RbKGa2F8 in I-4 by r2SCAN + SOC => spin-orbit-induced spin splitting in the valence band 0.00 meV, SOC-induced conduction-band spin splitting 0.00 meV